DFT results

r²SCAN+rVV10 run on non-crystalline HfO₂ with 6.7 surface OH groups per square nanometer, reaction O-H* + HfCl4 → O-HfCl3* + HCl at a full inhibitor layer of methanesulfonic acid (bound by MeSO3H + OH* → CH3SO3* + H2O; 4.2 per nm²), less one molecule per cell,, surface cell area 1.19 nm² (remark: one patch of a glass that a learned potential made; the reference layer relaxed to a lower form) finished: Bader charge of the reacting Hf atom at the transition state = 2.54 e, Bader charge of the reacting Cl atom at the transition state = -0.39 e
r²SCAN+rVV10 run on SiO₂(101) surface (α-cristobalite) bearing 4.9 OH/nm² as single silanols, reaction O-HfCl3* + glycol → O-HfCl2(OCH2CH2OH)* + HCl (co-reactant's ligand exchange; following O-H* + HfCl4 → O-HfCl3* + HCl; the grafted Hf is bonded to one O and one OH of the surface), 1.63 nm² supercell finished: Bader charge of the reacting Hf atom at the transition state = 2.62 e, Bader charge of the reacting Cl atom at the transition state = -0.65 e, Bader charge of the reacting O atom at the transition state = -1.21 e, Bader charge of the reacting H atom at the transition state = 0.55 e